DFT results

DFT-PBEsol run on CaMgZn2Al2 (space group P-3m1) finished: E_f = -0.18 eV per atom
DFT (LDA) run on tetragonal Cd2AgZn (space group P4mm, #99) finished: density of electronic states g(E) within roughly 0.2 eV on either side of the Fermi level = 0.234 states/eV per atom, avg. Fermi velocity vF = 12.08 10⁵ m/s
DFT-PBEsol run on rhombohedral KYS2 (space group R-3m, #166), +1% biaxial strain parallel to (11-20) (remark: without LO-TO splitting) finished: highest phonon wavenumber at q = 0 (without LO–TO splitting) = 266 cm⁻¹
DFT-r2SCAN run on orthorhombic Zn2Al (space group Cmmm, #65) finished: volume per atom = 15.0 Å³ per atom
DFT-HSE06 run on AgCuIn2Te4 (space group I-42m), +2% biaxial strain in the (001) plane, other dimensions held finished: theoretical minimum direct band gap = 0.596 eV, total energy per atom referenced to zero strain = 7.365 meV/atom, mean biaxial stress (tension positive) = 1.747 GPa
DFT-r2SCAN run on tetragonal BeZn3S4 (space group I-42m, #121) finished: electron effective mass m* = 0.24 mₑ
DFT-PBEsol run on tetragonal BaCuAlSi2 (space group I-4m2, #119) finished: E_f = -0.35 eV per atom
DFT-r2SCAN run on rhombohedral Mg2Hg2S3Se (space group R3m, #160), -3% biaxial strain parallel to (11-20) finished: total energy per atom referenced to zero strain = 11.40 meV/atom, mean biaxial stress (tension positive) = -2.384 GPa
DFT-PBEsol run on Cd3ZnSeTe3 (space group R3m), -1.5% biaxial strain in the (10-10) plane finished: volume per atom = 30.5 Å³ per atom
DFT-r2SCAN run on tetragonal LaCo2SiGe (space group I4mm, #107) finished: lowest Γ-point phonon frequency excluding acoustic modes (imaginary reported as negative) = 141.9 cm⁻¹
HSE06+BSE run on trigonal NaGeO6I (space group P312, #149), -1% biaxial strain parallel to (0001) finished: Eb (lowest direct exciton) = 1.525 eV, energy of the first bright exciton = 4.297 eV, n_BSE(589 nm) = 1.859
PET-MAD-S 1.6 (machine-learned potential) run on ZrTaSn2S8 (space group C2/m) (remark: without LO-TO splitting) finished: highest phonon wavenumber at q = 0 (without LO–TO splitting) = 356 cm⁻¹